DFT results

* Pb2ScTaO6 [Pmm2], on the lattice of Ba2ScTaO6: DFT (PBE) mean NN distance 2.077 Å, mean bond length between the Pb site and its 12 nearest neighbours 2.961 Å
* CdZn2O3 [I-4m2], +1.5% biaxial strain in the (001) plane, other dimensions held: DFT (PBEsol) mean NN distance 2.035 Å, minimum first-shell distance around O 2.001 Å, distance from O to its farthest first-shell neighbor 2.207 Å